Q: What does DFT-r2SCAN give for Cr migration by the vacancy mechanism in TiSi (space group Pnma) (on Ti's site, paired with a vacancy of Ti, axes b < c < a)?
A: The chromium Bader net charge in the minimum-energy state is 0.66 e, the local magnetic moment on Cr in the most stable configuration is 2.51 Bohr magnetons, the defect relaxation volume in the ground state is -4.8 Å³, the shortest Cr-Si distance in the lowest-energy state is 2.52 Å and the shortest Cr-Ti distance in the lowest-energy state is 3.21 Å.

Q: What does DFT-r2SCAN give for migration of the Cr interstitial in cubic tantalum carbide (TaC) (space group Fm-3m, #225)?
A: The Bader charge on Cr at the saddle point is 0.64 e, the μ(Cr) at the transition state is 0 Bohr magnetons, the defect relaxation volume in the saddle-point configuration is 18.4 Å³, the closest Cr-C contact in the saddle-point configuration is 1.85 Å and the closest Cr-Ta contact in the saddle-point configuration is 2.03 Å.